1. indium phosphide (InP), complex formed by a phosphorus-on-indium antisite defect and a phosphorus-on-indium antisite defect, charge -2, atom: In with 4 P at 2.51 to 2.60 Å, 4.1 Å from the defect: PBEsol ΔSCF on r2SCAN geometries (remark: such values missed their lab check, which had only other elements; one k-point can split like atoms by about 0.3 eV) core-level In 3d binding-energy shift (relative to the perfect crystal) -0.58 eV
2. V_O with added S near the a-HfO<sub>2</sub>/a-SiO<sub>2</sub> interface, 0.3 Å into the amorphous HfO2 from interface 1: HISS (remark: one site in one model; a lower structure may be missing; the passivant doesn't stay bonded at the defect; includes a wider rearrangement of the stack; an unsure charge correction; not checked against measurements) binding energy (positive if bound) relative to a free S atom (Fermi level at the VBM of amorphous HfO2) 9.98 eV
3. Zn on the Ti sublattice at the (131) twin in C54 TiSi<sub>2</sub>, 1.37 solute atoms per nm², with a the shortest axis and c the longest: r2SCAN + Landauer transport (remark: this method missed its lab check on pure metals' clean boundaries; may not be converged) specific resistance added to the clean boundary's 0.14 fΩ m², specific resistance 2.08 fΩ m², mean electron reflection probability 56.4 %, Landauer conductance per area 0.2716 ×10¹⁵ S/m²
4. cadmium-doped InAlP<sub>2</sub> (P-4m2) with [Cd_In] = 1.4×10²¹ cm⁻³ (12.5% of that sublattice), ordered alloy, periodic array of neutral dopants, at the undoped r2SCAN lattice, no spin-orbit coupling: LAK on r2SCAN geometries (remark: not checked against measurements) dopant scattering potential for holes (rms matrix element times cell volume, between states 0.78 Å⁻¹ apart and 0.21 eV from the band edge) 83 eV Å³
5. hydroxylated monoclinic ZrO2(001), with 7.5 bridging OH per nm², etch step *Zr + *OH + HBr(g) → *Zr-Br + H2O(g) (HBr turning OH into H2O), 1.07 nm² cell: r2SCAN+rVV10 Zr-Br distance in the product between the atoms that were meant to bond 3.34 Å
6. amorphous In-Ga-Zn oxide (In:Ga:Zn = 1:3:6), Zn atom (bonded to 4 O; 3.10 Å from the defect) at interstitial H (charge -1; as H on metal; nearest metals Zn at 1.6 Å, Zn at 1.8 Å, Ga at 2.5 Å, Zn at 3.1 Å and In at 3.2 Å): r²SCAN (remark: not checked against measurements; a learned potential made the glass; usually not the lowest form at this charge; without the cell's charged background, about 0.2 eV higher per unit of positive charge; with the core hole its sign may differ) initial-state Zn 1s binding-energy shift (relative to its element's mean in the defect-free film) -0.10 eV, initial-state Zn 1s binding-energy shift (relative to the same atom without the defect) 0.14 eV
7. Al<sub>2</sub>O<sub>3</sub> on In<sub>0.5</sub>Ga<sub>0.5</sub>As(001) (cation-term.), Ga atom (bonded to 1 F at 1.79 Å, 1 O at 1.89 Å and 2 As at 2.45 to 2.54 Å; bonded to the added F; 0.6 Å into the In0.5Ga0.5As from the interface) at a Ga dangling bond (backed by two As and one O) with added F (charge 0; 0.1 Å into the In0.5Ga0.5As from the interface) in a stack: HSE06 ΔSCF (remark: atoms' shifts narrowly missed their lab check; one small model of the interface; the alloy is an ordered stand-in) core-level Ga 2p binding-energy shift (relative to the same atom without the defect) 0.30 eV
8. 3C-SiC (F-43m), N on C's site next to interstitial H, 3C polytype, charge 0, C2v symmetry, local vibrational mode: the highest of 4: RPBE at r2SCAN's lattice harmonic wavenumber 1598 cm-1
9. non-crystalline Ga-Zn oxide of metal composition Ga:Zn = 1:1, O atom (bonded to 2 Ga and 2 Zn; to 2 Ga and 1 Zn without the defect; 3.94 Å from the defect) at an O vacancy (charge +2; the missing O was bonded to 2 Ga and 1 Zn; nearest metals Zn at 2.0 Å, Ga at 2.2 Å, Ga at 2.9 Å, Zn at 3.3 Å and Ga at 3.5 Å): LAK on r2SCAN geometries (remark: such values missed their lab check; a learned potential made the glass; the sign means little, as η is near 1) quadrupole coupling C_Q of ¹⁷O 3.45 MHz
10. glassy GeO<sub>2</sub>, reaction Ge-O + CH3OH → Ge-OCH3 + H-O of one molecule with one Ge-O bond, at one 1.74 Å bond picked as typical, with the attacked Ge bonded to 4 O, and the leaving O to 2 Ge at an angle of 126° to the bond: transition-state theory on r2SCAN+rVV10 (remark: not checked against measurements; a learned potential made the glass; other bonds change too; the highest of 2 saddles; no tunnelling or back reaction) log10 of the rate per bond in s⁻¹ (in equilibrium with the gas at 1 bar, 400 °C) -2.3, log10 of the rate per bond in s⁻¹ (in equilibrium with the gas at 1 bar, 900 °C) 0.4
11. tetragonal TiSrO<sub>3</sub> (No. 140), chromium dopant on a titanium site, charge +1, spin 1/2, about C1 symmetry, nucleus: Ti with 6 O at 1.83 to 2.09 Å, 3.94 Å from the atom with the most spin: HSE (remark: hardly checked against measurements for such a metal; some of the distortion may be the host's own) isotropic ⁴⁷Ti hyperfine coupling a 0.67 MHz, axial ⁴⁷Ti hyperfine coupling b (A∥ = a + 2b) -0.04 MHz
12. initially bare ZrN(100), after adsorbing 9.5 F per nm², removal of one surface atom as ZrF4(g), 0.84 nm² cell: r2SCAN+rVV10 (remark: not checked against measurements; a rebuilt layer, which a real surface needn't reach; an upper bound; its electronic state is in doubt) removal energy (at the easiest site found, with any ligands taken from the surface) 4.21 eV
13. monoclinic HfO<sub>2</sub> (No. 14), complex formed by a nitrogen dopant on an oxygen site and a lanthanum dopant on a hafnium site, charge -1, spin 1/2, on the O site with 4 Hf at a mean 2.20 Å, about C1 symmetry, nucleus: Hf with 6 O at 2.04 to 2.29 Å and 1 N at 2.22 Å, 2.22 Å from the atom with the most spin: PBEsol on HSE06 geometries (remark: this charge is never the stable one) net spin on the atom (in its Voronoi cell) -0.002 electrons
14. glassy SnO<sub>2</sub>, one H2 molecule, at one cell's bottleneck, in a ring of 4 Sn and 4 O atoms, centred 1.57 Å from the nearest atom of the undisturbed glass, closest contact H to O 1.82 Å: r2SCAN+rVV10 (remark: a learned potential made the glass; bonds of the glass change; for the intact gas, which may also react with the glass) length of the hop over the barrier 3.5 Å, largest net move of an atom of the glass in the hop over the barrier 0.5 Å, barrier of that single hop from its shallower side (at coarser settings) 0.99 eV, barrier of that single hop from its deeper side (at coarser settings) 1.76 eV
15. gaseous GeCl2(OH)2, name: dichlorodihydroxygermane: G0W0@ωB97X-D3(BJ)//ωB97X-D3(BJ) binding energy of occupied level 1 (counted from the highest, with levels of like energy grouped) 12.1 eV, binding energy of occupied level 2 (counted from the highest, with levels of like energy grouped) 12.4 eV, binding energy of occupied level 3 (counted from the highest, with levels of like energy grouped) 12.7 eV, binding energy of occupied level 4 (counted from the highest, with levels of like energy grouped) 12.7 eV, binding energy of occupied level 5 (counted from the highest, with levels of like energy grouped) 13.1 eV, binding energy of occupied level 6 (counted from the highest, with levels of like energy grouped) 13.8 eV
16. α-SnO (P4/nmm), interstitial H, charge +1, C1 but nearly Cs symmetry, local vibrational mode: the 3rd highest of 3, a bend or wag of H across its bond to O: r²SCAN (remark: the structure may be metastable in r2SCAN) isotope shift of the harmonic wavenumber (D in place of the defect's H) -210.8 cm-1, harmonic H/D wavenumber ratio (D in place of the defect's H) 1.356, isotope shift of the harmonic wavenumber (¹⁸O in place of ¹⁶O at an O 0.99 Å from the defect's H) -1.8 cm-1
17. Sn–N bond scission by HF(aq) in the SnF<sub>3</sub>-NHSn(OH)<sub>3</sub> cluster model of an oxidized Sn nitride surface, 3 further explicit waters, etchant at 1 mol/L, a path on which the metal first binds the new group: ωB97M-V/SMD//B3LYP-D4 (remark: this method missed its lab check; includes the metal's uptake of water; the metal may hold too few waters; forms with a further bridge, which can be much lower, were left out) Gibbs energy of the reactant complex relative to the separated reactants (25 °C) -154.0 kJ/mol, Gibbs energy of the first transition state relative to the separated reactants (Sn-F forms and 2 H transfers, 25 °C) -88.3 kJ/mol, Gibbs energy of the intermediate relative to the separated reactants (with the bond whole and a new group other than water on the metal, 25 °C) -194.4 kJ/mol, Gibbs energy of the product complex relative to the separated reactants (25 °C) -200.8 kJ/mol
18. clean Mo(211) surface after uptake of 6.2 N atoms/nm², 0.97 nm² cell: r2SCAN+rVV10 (remark: from a provisional projection; r2SCAN+rVV10's magnetism here may be an artefact) mean N-Mo ICOHP (added N bonded to 3 Mo) -5.41 eV, mean N-Mo bond order ICOBI (added N bonded to 3 Mo) 0.81
19. gaseous TaF3Cl, name: chlorotrifluorotantalum: binary-encounter-Bethe (BEB) theory on G0W0 levels//ωB97X-D3(BJ) (remark: not checked against measurements) total electron-impact ionization cross section at 10 eV 0.110 Å², total electron-impact ionization cross section at 12 eV 0.263 Å², total electron-impact ionization cross section at 15 eV 0.855 Å², total electron-impact ionization cross section at 20 eV 2.89 Å², total electron-impact ionization cross section at 30 eV 6.25 Å², total electron-impact ionization cross section at 50 eV 9.37 Å²
20. SiH<sub>2</sub>I<sub>2</sub>* → SiHI<sub>2</sub>* + H* on NbSi<sub>2</sub>(10-12), Si-terminated, 3.9 N(CH<sub>3</sub>)<sub>2</sub> nm⁻² precoverage, 1.53 nm² cell: optB88-vdW//rev-vdW-DF2 (remark: the same calculation in rev-vdW-DF2 missed its lab check on clean surfaces' barriers; the surface itself rearranges; a bond is so stretched that an adsorbate may be little more than its pieces; the layer rearranges into a higher form than its reference, and a lower one may exist; an adsorbed state may be short-lived; only an estimate, as no saddle converged) reverse activation barrier from the separately adsorbed products 1.18 eV
21. the gas-phase addition MoO2Br2 + SiCl(CH3)3 → MoO(Si(CH3)3(O))Br2Cl: ωB97X-D3(BJ) reaction entropy at 298 K and 1 bar -172.9 J/(mol K), zero-point contribution to the reaction enthalpy 3.7 kJ/mol
22. amorphous In-Ga oxide (In:Ga = 3:1), O atom (neighbours Ga at 1.82 Å (which has 3 O), In at 2.19 Å (6 O), In at 2.24 Å (6 O), In at 2.56 Å (6 O); 2.87 Å from the defect) at an O vacancy (charge +1; the missing O was bonded to 2 In and 1 Ga; nearest metals Ga at 1.7 Å, In at 2.3 Å, In at 2.4 Å, In at 3.1 Å and Ga at 3.5 Å): HSE06 on r2SCAN geometries (remark: a learned potential made the glass; this form is never the stable one in HSE06) net s spin on the atom (in its PAW sphere) 0.004 electrons, net p spin on the atom (in its PAW sphere) 0.062 electrons
23. non-crystalline Ga-Zn oxide of metal composition Ga:Zn = 1:2, O atom (bonded to 4 Zn; 3.11 Å from the defect) at an O vacancy holding one H (charge -1; as H on metal; the missing O was bonded to 1 Ga and 3 Zn; nearest metals Zn at 1.8 Å, Zn at 1.9 Å, Ga at 2.3 Å, Zn at 2.4 Å and Zn at 3.3 Å): HSE06 on r2SCAN geometries (remark: such values missed their lab check; a learned potential made the glass; metals trap two of the electrons, and in HSE06 such forms are almost never as stable as charge +1; includes a lasting rearrangement of the glass) quadrupole coupling C_Q of ¹⁷O 2.94 MHz
24. Be-doped GaP (F-43m, 3.9×10²⁰ cm⁻³, 1.56% of Ga sites substituted), periodic array of neutral dopants, at the undoped r2SCAN lattice, no spin-orbit coupling: r²SCAN (remark: not checked against measurements) Fermi level below the valence band edge (undoped host with as many holes in rigid bands) 0.137 eV, density of states at the Fermi level (undoped host with as many holes in rigid bands) 4.3e+21 per eV per cm³
25. adsorbed Si(CH<sub>3</sub>)<sub>3</sub>(N(C(CH<sub>3</sub>)(NCH<sub>3</sub>))(CH<sub>3</sub>)) on the Ni(111) surface: r2SCAN+rVV10//rev-vdW-DF2 (remark: the same calculation in rev-vdW-DF2 missed its lab check on binding energies) harmonic free energy of adsorption at 10 Pa (200 °C) -0.17 eV, harmonic free energy of adsorption at 10 Pa (300 °C) 0.19 eV, harmonic free energy of adsorption at 10 Pa (400 °C) 0.54 eV
26. initially bare GaN(10-10), after replacing 2 N by 3 O at 3.0 places per nm², reaction 2 N(surface) + 3 H2O(g) → 3 O(surface) + 2 NH3(g), 0.99 nm² cell: HSE06//r2SCAN+rVV10 (remark: not checked against measurements) mean reaction energy (from zero up to this coverage) -2.73 eV, mean reaction energy (from 2.0 per nm² up to this coverage) -2.38 eV
27. indium gallium arsenide (InGaAs<sub>2</sub>), struck In lattice atom, CuAu-ordered zinc blende structure, bonded to 4 As, 144-atom cell at 0 K, kicked about 3° off [001], 50° from pointing at a bonded neighbour, on a line that passes 2.0 Å from the As atom 1.7 Å ahead, one trajectory after a recoil of 18.8 eV: r2SCAN molecular dynamics potential energy over the perfect crystal's (at 7.02 fs) 0.70 eV, potential energy over the perfect crystal's (at 11.13 fs) 1.61 eV, potential energy over the perfect crystal's (at 15.36 fs) 2.67 eV, potential energy over the perfect crystal's (at 22.02 fs) 3.94 eV, potential energy over the perfect crystal's (at 33.93 fs) 4.28 eV, potential energy over the perfect crystal's (at 49.04 fs) 4.70 eV
28. clean Si(001)-2×1, calculated in a cell of four dimers, neutral In atom on Si's site, 1.18 nm² cell: r2SCAN+rVV10 mean length of the In atom's bonds to the host (in the sixth atomic layer) 2.54 Å, mean length of the In atom's bonds to the host (in the ninth atomic layer) 2.53 Å
29. isolated V atom on a single MoSe<sub>2</sub> layer: rev-vdW-DF2 (remark: the same calculation in r2SCAN+rVV10 missed its lab check on barriers; a closer site of lower spin may have been missed) hopping diffusion barrier in the easiest direction 0.610 eV
30. amorphous 1:4:1 indium-gallium-zinc oxide, In atom (bonded to 6 O; 3.72 Å from the defect) at an O vacancy holding one H (charge -1; as H on metal; the missing O was bonded to 1 In, 2 Ga and 1 Zn; nearest metals Zn at 2.1 Å, In at 2.2 Å, Ga at 2.2 Å, Ga at 2.8 Å and Zn at 3.1 Å): HSE06 on r2SCAN geometries (remark: such values missed their lab check, which had only other elements; a learned potential made the glass; it may ionize in a larger cell; metals trap two of the electrons, and in HSE06 such forms are almost never as stable as charge +1) quadrupole coupling C_Q of ¹¹⁵In -46 MHz
31. reaction Ir(cod)(Cp)* → Ir(cyclo[CCH2CH2CHCHCH2CH2CH])(Cp)* + H* on Ir(211) precovered with 5.5 H per nm², 1.82 nm² cell, cod: 1,5-cyclooctadiene: harmonic transition-state theory on r2SCAN+rVV10//rev-vdW-DF2 (remark: the same calculation in rev-vdW-DF2 missed its lab check on clean surfaces' barriers; an adsorbate's ring lies on the surface, and has nearly left its metal; the barrier may be far too high, as the path may not begin at the reactant's lowest pose; may be too fast, as any rise to the separated fragments isn't counted) log10 of the forward rate constant in s⁻¹ (200 °C) 7.5, log10 of the forward rate constant in s⁻¹ (300 °C) 8.4, log10 of the forward rate constant in s⁻¹ (400 °C) 9.0
32. Ru(CO)<sub>4</sub> on Al/Ru-terminated RuAl(110): RPBE//rev-vdW-DF2 (remark: the same calculation in rev-vdW-DF2 missed its lab check; a bond is so stretched that an adsorbate may be little more than its pieces; a ligand is bound by another atom than usual) adsorption energy (negative if bound) -3.10 eV, formation energy (against Ru(s), CH4(g), H2O(g) and H2(g)) 5.75 eV